Within r2SCAN+rVV10, orthorhombic Ba2BiAs (Cmcm) is found to have a lightness (L*) of 66, a colour parameter a* of 0.00, a color parameter b* of -5 and a C* value in CIELAB color space of 5. AmN (Fm-3m) was studied in r2SCAN, where its lightness (L*) equals 53, its colour parameter a* equals 1, its color parameter b* equals -11 and its C* value in CIELAB color space equals 11. trigonal ordered Zr0.25Ti0.75As (P3m1) was studied in r2SCAN, where its lightness (L*) equals 73, its colour parameter a* equals 2, its color parameter b* equals 3 and its C* value in CIELAB color space equals 4. Within r2SCAN, thiospinel CuZr2S4 is found to have a lightness (L*) of 68, a colour parameter a* of -7, a color parameter b* of 11 and a C* value in CIELAB color space of 13.